Computed values

We ran r²SCAN on Ba8PdAu2 in C2/m and found that its mean atoms-in-molecules (AIM) basin volume for Ba is 41.6 Å³, its mean atoms-in-molecules (AIM) basin volume for Pd is 50.4 Å³ and its mean atoms-in-molecules (AIM) basin volume for Au is 50.7 Å³.
When Ba3CaGa3 in P6_3/mmc, hexagonal is calculated with r²SCAN, the mean atoms-in-molecules (AIM) basin volume for Ba is 32.6 Å³, the mean atoms-in-molecules (AIM) basin volume for Ca is 21.6 Å³ and the mean atoms-in-molecules (AIM) basin volume for Ga is 39.2 Å³.
When La2Pd3Al in P6_3/mmc, hexagonal is calculated with r²SCAN, the mean atoms-in-molecules (AIM) basin volume for La is 21.3 Å³, the mean atoms-in-molecules (AIM) basin volume for Pd is 22.1 Å³ and the mean atoms-in-molecules (AIM) basin volume for Al is 12.4 Å³.
When YSc2Cu4Ge4 in Immm is calculated with r²SCAN, the mean atoms-in-molecules (AIM) basin volume for Y is 15.2 Å³, the mean atoms-in-molecules (AIM) basin volume for Sc is 11.3 Å³, the mean atoms-in-molecules (AIM) basin volume for Cu is 14.4 Å³ and the mean atoms-in-molecules (AIM) basin volume for Ge is 21.0 Å³.
When Sr7Ca in Fm-3m, cubic is calculated with r²SCAN, the mean atoms-in-molecules (AIM) basin volume for Sr is 51.8 Å³ and the mean atoms-in-molecules (AIM) basin volume for Ca is 77.8 Å³.
When La9InSn2 in P4/mmm, tetragonal is calculated with r²SCAN, the mean atoms-in-molecules (AIM) basin volume for La is 29.3 Å³, the mean atoms-in-molecules (AIM) basin volume for In is 41.2 Å³ and the mean atoms-in-molecules (AIM) basin volume for Sn is 41.8 Å³.
When Ba2Sr3Ca3 in R32, rhombohedral is calculated with r²SCAN, the mean atoms-in-molecules (AIM) basin volume for Ba is 48.5 Å³, the mean atoms-in-molecules (AIM) basin volume for Sr is 42.7 Å³ and the mean atoms-in-molecules (AIM) basin volume for Ca is 73.2 Å³.
We ran r²SCAN+rVV10 on CaInAs in P4/nmm, tetragonal and found that its mean atoms-in-molecules (AIM) basin volume for Ca is 14.5 Å³, its mean atoms-in-molecules (AIM) basin volume for In is 29.4 Å³ and its mean atoms-in-molecules (AIM) basin volume for As is 36.5 Å³.
When Fe3Pd12Cu in P4/mmm is calculated with r²SCAN, the mean atoms-in-molecules (AIM) basin volume for Fe is 10.7 Å³, the mean atoms-in-molecules (AIM) basin volume for Pd is 15.5 Å³ and the mean atoms-in-molecules (AIM) basin volume for Cu is 11.5 Å³.
When Cs3HfF7 in Cm, monoclinic is calculated with r²SCAN, the mean atoms-in-molecules (AIM) basin volume for Cs is 36.7 Å³, the mean atoms-in-molecules (AIM) basin volume for Hf is 9.5 Å³ and the mean atoms-in-molecules (AIM) basin volume for F is 16.2 Å³.
We ran r²SCAN on LaAuAl in Imm2, orthorhombic and found that its mean atoms-in-molecules (AIM) basin volume for La is 22.7 Å³, its mean atoms-in-molecules (AIM) basin volume for Au is 32.5 Å³ and its mean atoms-in-molecules (AIM) basin volume for Al is 15.8 Å³.
When ZnAl10O16 in R3m, rhombohedral is calculated with r²SCAN, the mean atoms-in-molecules (AIM) basin volume for Zn is 9.8 Å³, the mean atoms-in-molecules (AIM) basin volume for Al is 3.3 Å³ and the mean atoms-in-molecules (AIM) basin volume for O is 13.0 Å³.